formula, system, method, remark, result
wurtzite-phase AlN(0001) layer between two aluminum (111) contacts held at the same potential, "10 cation planes thick, fcc Al strained to fit the film, abrupt single-domain model", LDA on r2SCAN+rVV10 geometries, the same calculation in r2SCAN+rVV10 missed its lab check; an electrode reconstructed; includes any change in the interface's bonding, electron barrier change ΔΦ_n upon polarization switching (away from the electrode minus toward it) -0.06 eV
short-circuited metal-ferroelectric-metal capacitor of P4mm KNbO3(001) with SrO-terminated SrRuO3(001) as the metal, "17 cation planes thick, ending in NbO2, cubic perovskite SrRuO3 strained to fit the film, abrupt single-domain model", r2SCAN+rVV10, "this method missed its lab check; carriers spilled into the film in r2SCAN+rVV10, so barriers and fields reflect a pinned band edge, not the interface; includes any change in the interface's bonding", "electron barrier change ΔΦ_n upon polarization switching (away from the electrode minus toward it) 0.64 eV; n-type Schottky barrier shift for P away from the electrode relative to P toward it, rescaled to a thick ferroelectric layer 0.93 eV; effective interfacial screening length 0.109 Å"
(001)-oriented polar orthorhombic Hf0.5Zr0.5O2 (space group Pca2_1) between short-circuited (110)-oriented molybdenum electrodes, "8 cation planes thick, ordered alloy, bcc Mo strained to fit the film, single domain, polarization counted from cubic fluorite, with Si in place of all the outermost cations at its top interface, at the bottom electrode", PBEsol on r2SCAN+rVV10 geometries, the same calculation in r2SCAN+rVV10 missed its lab check; an interface reacted; includes any change in the interface's bonding, electron barrier change ΔΦ_n upon polarization switching (away from the electrode minus toward it) 0.05 eV
(0001)-oriented wurtzite Al0.67Sc0.33N between short-circuited titanium-terminated TiN(111) electrodes, "16 cation planes thick, ordered alloy with zigzag chains of the rarer cation, rock-salt TiN strained to fit the film, abrupt single-domain model", PBEsol with a finer k-mesh on r2SCAN+rVV10 geometries, the same calculation in r2SCAN+rVV10 missed its lab check; the electrode is strained by up to 5.6%; includes any change in the interface's bonding, electron barrier change ΔΦ_n upon polarization switching (away from the electrode minus toward it) -1.00 eV
metal-ferroelectric-metal stack of (111)-oriented Pca2_1 Hf0.5Zr0.5O2 and Au(111) electrodes at zero bias, "6 cation planes thick, ordered alloy, fcc Au strained to fit the film, abrupt single-domain model, polarization counted from cubic fluorite", PBEsol with a finer k-mesh on r2SCAN+rVV10 geometries, the same calculation in r2SCAN+rVV10 missed its lab check; the electrode is strained by up to 7.2%; an electrode reconstructed; includes any change in the interface's bonding, electron barrier change ΔΦ_n upon polarization switching (away from the electrode minus toward it) 0.33 eV
a shorted capacitor of tetragonal (P4mm) PbTiO3 (001) between SrO-ended SrRuO3(001) electrodes, "25 cation planes thick, ending in TiO2, cubic perovskite SrRuO3 strained to fit the film, abrupt single-domain model", spin-polarized r2SCAN+rVV10 on geometries relaxed without spin, "the same calculation in r2SCAN+rVV10 missed its lab check; sensitive to spin; carriers spilled into the film in r2SCAN+rVV10, so barriers and fields reflect a pinned band edge, not the interface; includes any change in the interface's bonding", electron barrier change ΔΦ_n upon polarization switching (away from the electrode minus toward it) 1.83 eV
short-circuited Ru(0001)/wurtzite AlN(0001)/Ru(0001) capacitor, "12 cation planes thick, hcp Ru strained to fit the film, abrupt single-domain model", PBEsol on r2SCAN+rVV10 geometries, the same calculation in r2SCAN+rVV10 missed its lab check; sensitive to the k-mesh; includes any change in the interface's bonding, electron barrier change ΔΦ_n upon polarization switching (away from the electrode minus toward it) -0.19 eV
a shorted capacitor of tetragonal (P4mm) BaTiO3 (001) between SrO-ended SrRuO3(001) electrodes, "17 cation planes thick, ending in TiO2, at -2.2% biaxial strain, cubic perovskite SrRuO3 strained to fit the film, abrupt single-domain model", RPBE on r2SCAN+rVV10 geometries, "the same calculation in r2SCAN+rVV10 missed its lab check; sensitive to spin; a band edge is near the Fermi level in r2SCAN+rVV10, so carriers may spill into the film; includes any change in the interface's bonding", electron barrier change ΔΦ_n upon polarization switching (away from the electrode minus toward it) 1.17 eV
short-circuited CoAl/PbTiO3/CoAl (001) heterostructure with Co-terminated CoAl and with PbTiO3 in the tetragonal P4mm phase, "17 cation planes thick, ending in PbO, CsCl-type CoAl strained to fit the film, abrupt single-domain model", RPBE on r2SCAN+rVV10 geometries, "the same calculation in r2SCAN+rVV10 missed its lab check; sensitive to spin; carriers spilled into the film in r2SCAN+rVV10, so barriers and fields reflect a pinned band edge, not the interface; includes any change in the interface's bonding", electron barrier change ΔΦ_n upon polarization switching (away from the electrode minus toward it) 0.75 eV
wurtzite-phase AlN(0001) layer between two rhodium (110) contacts held at the same potential, "8 cation planes thick, fcc Rh strained to fit the film, abrupt single-domain model", PBEsol with a finer k-mesh on r2SCAN+rVV10 geometries, the same calculation in r2SCAN+rVV10 missed its lab check; includes any change in the interface's bonding, electron barrier change ΔΦ_n upon polarization switching (away from the electrode minus toward it) 0.93 eV
a shorted capacitor of polar (Pca21) Hf0.5Zr0.5O2 (001) between N-ended NbN(111) electrodes, "8 cation planes thick, ordered alloy, rock-salt NbN strained to fit the film, abrupt single-domain model, polarization counted from cubic fluorite", r2SCAN+rVV10, this method missed its lab check; an electrode reconstructed; includes any change in the interface's bonding, "electron barrier change ΔΦ_n upon polarization switching (away from the electrode minus toward it) -1.42 eV; n-type Schottky barrier shift for P away from the electrode relative to P toward it, rescaled to a thick ferroelectric layer -1.04 eV; effective interfacial screening length -0.084 Å"
short-circuited CoSi2(111)/HfO2(111)/CoSi2(111) capacitor with a ferroelectric Pca2_1 film and Si-terminated electrodes, "6 cation planes thick, fluorite-type CoSi2 strained to fit the film, abrupt single-domain model, polarization counted from cubic fluorite", r2SCAN+rVV10, this method missed its lab check; the electrode is strained by up to 5.3%; includes any change in the interface's bonding, "electron barrier change ΔΦ_n upon polarization switching (away from the electrode minus toward it) -0.29 eV; n-type Schottky barrier shift for P away from the electrode relative to P toward it, rescaled to a thick ferroelectric layer -0.26 eV; effective interfacial screening length -0.036 Å"
(0001)-oriented wurtzite GaN between short-circuited oxygen-terminated RuO2(101) electrodes, "8 cation planes thick, rutile RuO2 strained to fit the film, single domain", RPBE on r2SCAN+rVV10 geometries, the same calculation in r2SCAN+rVV10 missed its lab check; the electrode is strained by up to 5.2%; an electrode reconstructed; an interface reacted; includes any change in the interface's bonding, electron barrier change ΔΦ_n upon polarization switching (away from the electrode minus toward it) 0.74 eV
short-circuited RuAl(110)/Hf0.5Zr0.5O2(001)/RuAl(110) capacitor with a ferroelectric Pca2_1 film, "6 cation planes thick, ordered alloy, CsCl-type RuAl strained to fit the film, abrupt single-domain model, polarization counted from cubic fluorite", PBEsol on r2SCAN+rVV10 geometries, the same calculation in r2SCAN+rVV10 missed its lab check; the film is so thin that its interfaces distort its middle; includes any change in the interface's bonding, electron barrier change ΔΦ_n upon polarization switching (away from the electrode minus toward it) 0.09 eV
(001)-oriented polar orthorhombic Hf0.5Zr0.5O2 (space group Pca2_1) between short-circuited (111)-oriented tungsten electrodes, "8 cation planes thick, ordered alloy, bcc W strained to fit the film, abrupt single-domain model, polarization counted from cubic fluorite", r2SCAN+rVV10, this method missed its lab check; the electrode is strained by up to 6.7%; includes any change in the interface's bonding, "electron barrier change ΔΦ_n upon polarization switching (away from the electrode minus toward it) -0.61 eV; n-type Schottky barrier shift for P away from the electrode relative to P toward it, rescaled to a thick ferroelectric layer -0.52 eV; effective interfacial screening length -0.042 Å"
(0001)-oriented wurtzite AlN between short-circuited nickel-terminated NiSi2(001) electrodes, "8 cation planes thick, fluorite-type NiSi2 strained to fit the film, abrupt single-domain model", LDA on r2SCAN+rVV10 geometries, the same calculation in r2SCAN+rVV10 missed its lab check; an electrode reconstructed; includes any change in the interface's bonding, electron barrier change ΔΦ_n upon polarization switching (away from the electrode minus toward it) 0.70 eV
(0001)-oriented wurtzite ZnO between short-circuited nitrogen-terminated NbN(111) electrodes, "8 cation planes thick, rock-salt NbN strained to fit the film, abrupt single-domain model", RPBE on r2SCAN+rVV10 geometries, "the same calculation in r2SCAN+rVV10 missed its lab check; an electrode reconstructed; sensitive to the k-mesh; carriers spilled into the film in r2SCAN+rVV10, so barriers and fields reflect a pinned band edge, not the interface; includes any change in the interface's bonding", electron barrier change ΔΦ_n upon polarization switching (away from the electrode minus toward it) -0.52 eV
a shorted capacitor of wurtzite Zn0.67Mg0.33O (0001) between Pt(111) electrodes, "8 cation planes thick, ordered alloy with zigzag chains of the rarer cation, fcc Pt strained to fit the film, abrupt single-domain model", PBEsol on r2SCAN+rVV10 geometries, the same calculation in r2SCAN+rVV10 missed its lab check; a band edge may be pinned at the Fermi level; includes any change in the interface's bonding, electron barrier change ΔΦ_n upon polarization switching (away from the electrode minus toward it) -0.56 eV
Pt(001)/P4mm-BaTiO3(001)/Pt(001) junction in short circuit, "17 cation planes thick, ending in BaO, fcc Pt strained to fit the film, abrupt single-domain model", TASK on r2SCAN+rVV10 geometries, the same calculation in r2SCAN+rVV10 missed its lab check; includes any change in the interface's bonding, electron barrier change ΔΦ_n upon polarization switching (away from the electrode minus toward it) -0.51 eV
a shorted capacitor of tetragonal (P4mm) PbTiO3 (001) between Pt(001) electrodes, "17 cation planes thick, ending in PbO, fcc Pt strained to fit the film, abrupt single-domain model, with Ca in place of all the outermost cations at its top interface, at the top electrode", TASK on r2SCAN+rVV10 geometries, "the same calculation in r2SCAN+rVV10 missed its lab check; carriers spilled into the film in r2SCAN+rVV10, so barriers and fields reflect a pinned band edge, not the interface; includes any change in the interface's bonding", electron barrier change ΔΦ_n upon polarization switching (away from the electrode minus toward it) 2.27 eV
wurtzite AlN(0001) thin film sandwiched between WSi2(110) electrodes under short-circuit conditions, "8 cation planes thick, tetragonal WSi2 strained to fit the film, abrupt single-domain model", PBEsol on r2SCAN+rVV10 geometries, the same calculation in r2SCAN+rVV10 missed its lab check; an electrode reconstructed; includes any change in the interface's bonding, electron barrier change ΔΦ_n upon polarization switching (away from the electrode minus toward it) -0.31 eV
wurtzite-phase Al0.67Sc0.33N(0001) layer between two platinum (111) contacts held at the same potential, "8 cation planes thick, ordered alloy with zigzag chains of the rarer cation, fcc Pt strained to fit the film, abrupt single-domain model, with Al in place of all the outermost cations at its top interface, at the bottom electrode", TASK on r2SCAN+rVV10 geometries, the same calculation in r2SCAN+rVV10 missed its lab check; includes any change in the interface's bonding, electron barrier change ΔΦ_n upon polarization switching (away from the electrode minus toward it) -0.47 eV
a shorted capacitor of wurtzite Al0.67Sc0.33N (0001) between Al(111) electrodes, "8 cation planes thick, ordered alloy with zigzag chains of the rarer cation, fcc Al strained to fit the film, abrupt single-domain model, with 1/3 O added for each outermost cation at its top interface, at the bottom electrode", RPBE on r2SCAN+rVV10 geometries, the same calculation in r2SCAN+rVV10 missed its lab check; an electrode reconstructed; includes any change in the interface's bonding, electron barrier change ΔΦ_n upon polarization switching (away from the electrode minus toward it) -0.08 eV
(001)-oriented polar orthorhombic Hf0.5Zr0.5O2 (space group Pca2_1) between short-circuited titanium-terminated TiN(111) electrodes, "8 cation planes thick, ordered alloy, rock-salt TiN strained to fit the film, abrupt single-domain model, polarization counted from cubic fluorite, with 1/6 O added for each outermost cation at its top interface, at the bottom electrode", TASK on r2SCAN+rVV10 geometries, the same calculation in r2SCAN+rVV10 missed its lab check; sensitive to spin; includes any change in the interface's bonding, electron barrier change ΔΦ_n upon polarization switching (away from the electrode minus toward it) 0.46 eV
wurtzite-phase Al0.67Sc0.33N(0001) layer between two tantalum (110) contacts held at the same potential, "8 cation planes thick, ordered alloy with zigzag chains of the rarer cation, bcc Ta strained to fit the film, single domain", LDA on r2SCAN+rVV10 geometries, the same calculation in r2SCAN+rVV10 missed its lab check; the electrode is strained by up to 5.2%; an interface reacted; includes any change in the interface's bonding, electron barrier change ΔΦ_n upon polarization switching (away from the electrode minus toward it) -0.06 eV
a shorted capacitor of wurtzite Al0.75Sc0.25N (0001) between Si-ended CoSi2(111) electrodes, "8 cation planes thick, ordered alloy with zigzag chains of the rarer cation, fluorite-type CoSi2 strained to fit the film, abrupt single-domain model", LDA on r2SCAN+rVV10 geometries, the same calculation in r2SCAN+rVV10 missed its lab check; an electrode reconstructed; includes any change in the interface's bonding, electron barrier change ΔΦ_n upon polarization switching (away from the electrode minus toward it) -0.41 eV
(001)-oriented polar orthorhombic Hf0.5Zr0.5O2 (space group Pca2_1) between short-circuited zirconium-terminated ZrB2(0001) electrodes, "8 cation planes thick, ordered alloy, AlB2-type ZrB2 strained to fit the film, abrupt single-domain model, polarization counted from cubic fluorite", TASK on r2SCAN+rVV10 geometries, the same calculation in r2SCAN+rVV10 missed its lab check; includes any change in the interface's bonding, electron barrier change ΔΦ_n upon polarization switching (away from the electrode minus toward it) 0.50 eV
a shorted capacitor of polar (Pca21) ZrO2 (001) between RuAl(110) electrodes, "8 cation planes thick, CsCl-type RuAl strained to fit the film, abrupt single-domain model, polarization counted from cubic fluorite", TASK on r2SCAN+rVV10 geometries, the same calculation in r2SCAN+rVV10 missed its lab check; includes any change in the interface's bonding, electron barrier change ΔΦ_n upon polarization switching (away from the electrode minus toward it) -0.20 eV
a shorted capacitor of polar (Pca21) Hf0.5Zr0.5O2 (001) between Si-ended MoSi2(001) electrodes, "8 cation planes thick, ordered alloy, tetragonal MoSi2 strained to fit the film, abrupt single-domain model, polarization counted from cubic fluorite", PBEsol with a finer k-mesh on r2SCAN+rVV10 geometries, the same calculation in r2SCAN+rVV10 missed its lab check; includes any change in the interface's bonding, electron barrier change ΔΦ_n upon polarization switching (away from the electrode minus toward it) -0.64 eV
Al(001)/P4mm-KNbO3(001)/Al(001) junction in short circuit, "16 cation planes thick, ending in NbO2 below and KO above, fcc Al strained to fit the film, abrupt single-domain model, at the bottom electrode", spin-polarized r2SCAN+rVV10 on geometries relaxed without spin, "the same calculation in r2SCAN+rVV10 missed its lab check; an electrode reconstructed; sensitive to the k-mesh; carriers spilled into the film in r2SCAN+rVV10, so barriers and fields reflect a pinned band edge, not the interface; includes any change in the interface's bonding", electron barrier change ΔΦ_n upon polarization switching (away from the electrode minus toward it) 0.03 eV
(001)-oriented polar orthorhombic ZrO2 (space group Pca2_1) between short-circuited (111)-oriented iridium electrodes, "8 cation planes thick, fcc Ir strained to fit the film, abrupt single-domain model, polarization counted from cubic fluorite", TASK on r2SCAN+rVV10 geometries, the same calculation in r2SCAN+rVV10 missed its lab check; the electrode is strained by up to 6.2%; includes any change in the interface's bonding, electron barrier change ΔΦ_n upon polarization switching (away from the electrode minus toward it) 0.30 eV
a shorted capacitor of polar (Pca21) HfO2 (111) between V-ended VN(111) electrodes, "6 cation planes thick, rock-salt VN strained to fit the film, abrupt single-domain model, polarization counted from cubic fluorite", LDA on r2SCAN+rVV10 geometries, the same calculation in r2SCAN+rVV10 missed its lab check; the electrode is strained by up to 7.3%; an electrode reconstructed; includes any change in the interface's bonding, electron barrier change ΔΦ_n upon polarization switching (away from the electrode minus toward it) -0.13 eV